r²SCAN ΔSCF on r²SCAN+rVV10 geometries gives a C atom (bonded to 2 C and 2 Co) of intact adsorbed dicobalt hexacarbonyl tert-butylacetylene on bare cubic TaN(100), distorted (coverage 0.65 per nm²) (remark: not checked against measurements; the thin slab distorts; the surface is metastable, as it has a lower form; a lower magnetic state wasn't used; partly dissociated, with a bond stretched by over 18%; the slab is probably too thin, so it may be 0.4 eV off) a core-level C 1s binding-energy shift (relative to C bonded to 2 C and 2 Co in gaseous CCTBA, after adding the adsorbate-free surface's work function) of -3.34 eV, an initial-state part of the C 1s shift (relative to C bonded to 2 C and 2 Co in gaseous CCTBA, after adding the adsorbate-free surface's work function) of -1.33 eV and a final-state (screening) part of the C 1s shift (relative to C bonded to 2 C and 2 Co in gaseous CCTBA, after adding the adsorbate-free surface's work function) of -2.01 eV.
optB86b-vdW on r²SCAN geometries predicts that Ru on Al's site in Ni2Al3 in P-3m1 (the lowest of the inequivalent sites) (remark: not checked against measurements) has a Ru impurity formation energy, referenced to bulk Ru and bulk Al of 2.04 eV.
r²SCAN with HSE06 band edges predicts that a gold-on-gallium substitution (Au(Ga)) in cubic AlGa₃P₄ in P4̄3m (an ordered alloy, in the growth that favours it most, with chemical potentials relative to the elements of 0 eV for Au and -0.74 eV for Ga) (remark: the defect may not keep this charge in a larger cell; not checked against measurements) has a defect formation energy of the +2 charge state for EF at the valence band edge of 2.45 eV.
r²SCAN-D4//ωB97X-D3(BJ) gives the gas-phase dissociative ionization e⁻ + Pt(CO)2(thf) → Pt(CO)(thf) + CO⁺ + 2 e⁻ (thf: tetrahydrofuran) (remark: not checked against measurements) a thermochemical reaction threshold ΔE(0 K) of 14.93 eV.
ωB97M-V/SMD//B3LYP-D4 predicts that the aqueous oxidation of the Si-H bond of SiH2(CH3)-H (a cluster model of hydrogen-rich SiC or SiCO) by H2O2 (3 further explicit waters, etchant at 1 mol/L, one-step oxidation) (remark: this method missed its lab check) has a contribution of the gas-phase electronic energy to Δ‡G at T = 25 °C of 82.8 kJ/mol, a continuum solvation correction ΔΔG_solv to the free-energy barrier at 25 °C of 19.2 kJ/mol, a contribution of the zero-point energy change to the free energy of activation at 25 °C of -1.8 kJ/mol, a thermal correction to ΔH‡ at 25 °C (ZPE not included) of 0.2 kJ/mol and a ΔG‡ − ΔH‡ at 25 °C (entropic term, −TΔS‡) of 43.4 kJ/mol.
HISS predicts that a regular Al-O bond near the interface of Al₂O₃ on 4H-SiC(0001) (1.3 Å into the amorphous Al2O3 from interface 1, the Si face, (0001), of 4H-SiC against Al2O3, total charge 0, reaction: among the atoms of Al-O + HF, a step that breaks O-H and forms O-H) (remark: one path at one site in one model; not checked against measurements) has an energy of the initial state with respect to the neutral site plus free HF of -0.77 eV and an energy change from the isolated neutral site and gaseous HF to the final state of -0.38 eV.
r²SCAN on r²SCAN+rVV10 geometries predicts that a surface Hf atom (bonded to 5 O, and to O of the adsorbate; 1.4 Å below the adsorbate-free surface's top heavy atom) beside reacted CoCp(CO)2 (turned into C7H7CoNO2 (with NH2 from the slab, on Hf)) on aminated monoclinic HfO2(001), with 3.8 bridging NH2 and 3.8 bridging OH per nm² (coverage 0.95 per nm²) (remark: the surface is metastable, as it has a lower form; other products may be lower) has a Bader charge on Hf in the ground state of 2.59 e.
HISS predicts that C_O + H near the interface of amorphous HfO₂ on amorphous InGaZnO₄ (3.1 Å into the amorphous InGaZnO4 from interface 1) (remark: one site in one model; includes a wider rearrangement of the stack; its depth differs with its charge; the passivant doesn't stay bonded at the defect; not checked against measurements) has a binding energy of H relative to a free H atom (positive if bound), charge state +4 before and after binding of 2.13 eV and a binding energy of H relative to a free H atom (positive if bound), charge state +3 before and after binding of 2.94 eV.